DFT results

crystal; system; method; remark; result
bare α-Al2O3(0001); "surface O atom (bonded to 5 Al; 2.2 Å below the adsorbate-free surface's top heavy atom; one of 2 alike) beside reacted AlEt3 (split into C2H5Al (on O) and 2 × C2H5 (on Al)), coverage 0.73 per nm²"; PBEsol ΔSCF on r2SCAN+rVV10 geometries; "its lab check passed, but had no case like this; other products may be lower"; "core-level O 1s binding energy (from the vacuum level of the adsorbate-free surface, calibrated to one measured line) 535.84 eV; core-level O 1s binding-energy shift (relative to the substrate's own line) 0.38 eV"
SiO2 on (110)-oriented Si; Si dangling bond (backed by three Si, a centre of the Pb family) near the interface, 0.8 Å into the Si from interface 2, total charge 0, reaction: Si• + H2 → Si-H + H; DFT-r2SCAN; "one path at one site in one model; the released atom ends up bonded, not free; only H's modes are counted; the same calculation in HSE06 missed its lab check"; "zero-point correction to the forward barrier (with hydrogen) -0.100 eV; zero-point correction to the forward barrier (with deuterium) -0.071 eV; zero-point correction to the reverse barrier (with hydrogen) -0.135 eV; zero-point correction to the reverse barrier (with deuterium) -0.096 eV; zero-point correction to the reaction energy (with hydrogen) 0.035 eV; zero-point correction to the reaction energy (with deuterium) 0.025 eV"